MgZnPbSnTe₄ in #10 | PET-OMAD-S (machine-learned potential) | bulk modulus B_0: 46 GPa
Ag3HfF7 in Cm | GGA-PBEsol | bulk modulus B_0: 40 GPa